Task: estimate the harmonic transition-state theory on r2SCAN+rVV10//rev-vdW-DF2 result for the elementary step SiO* + * → O* + Si* on Mo(110) with 16.9 Si/nm² pre-adsorbed (slab cell with a surface area of 1.12 nm²) (remark: the same calculation in rev-vdW-DF2 missed its lab check on clean surfaces' barriers; the barrier may be too high, as the path starts above the reactants' lowest state).
Answer: log10 of the forward rate constant in s⁻¹ at 200 °C 5.4, log10 of the forward rate constant in s⁻¹ at 300 °C 6.7, log10 of the forward rate constant in s⁻¹ at 400 °C 7.6 and log10 γ at 300 °C, γ = reaction probability per gas-surface collision 0.0

Q: What does harmonic transition-state theory on r2SCAN+rVV10//rev-vdW-DF2 give for the elementary step CH3CH2CH2CH* → CH3CH2CH2C* + H* at the N/Ti-terminated (100) surface of TiN (remark: the same calculation in rev-vdW-DF2 missed its lab check on barriers)?
A: The log10 of the forward rate constant in s⁻¹ at 200 °C is 1.9, the log10 of the forward rate constant in s⁻¹ at 300 °C is 3.9, the log10 of the forward rate constant in s⁻¹ at 400 °C is 5.3 and the log10 kb (s⁻¹ per site, unit coverages) at 300 °C is 8.4.

Q: What does harmonic transition-state theory on r2SCAN+rVV10//rev-vdW-DF2 give for the reaction Ni(CH2CHCH)* → Ni* + CH2CHCH* on Si-terminated NiSi2(111) (remark: the same calculation in rev-vdW-DF2 missed its lab check on barriers; the saddle is mainly another motion than the bond's breaking)?
A: The log10 of the forward rate constant in s⁻¹ at 200 °C is 5.5, the log10 of the forward rate constant in s⁻¹ at 300 °C is 6.8, the log10 of the forward rate constant in s⁻¹ at 400 °C is 7.8 and the log10 kb (s⁻¹ per site, unit coverages) at 300 °C is 2.4.

Task: estimate the harmonic transition-state theory on RPBE//rev-vdW-DF2 result for the reaction Ru(C6H6)(chd)* → Ru(chd)* + C6H6* on Ru(0001) precovered with 10.1 H per nm² (1.59 nm² cell, chd: 1,3-cyclohexadiene) (remark: the search may have missed a lower arrangement of the layer; the path may rise further; only an estimate, as no saddle converged; may be too fast, as any rise to the separated fragments isn't counted; the reactant is unbound in this method, so this means little).
Answer: log10 of the forward rate constant in s⁻¹ at 200 °C 1.7, log10 of the forward rate constant in s⁻¹ at 300 °C 3.5 and log10 of the forward rate constant in s⁻¹ at 400 °C 4.7